DFT results

According to r2SCAN, Pd6Au5S in Immm has a calculated band gap with SOC of 0.00 eV.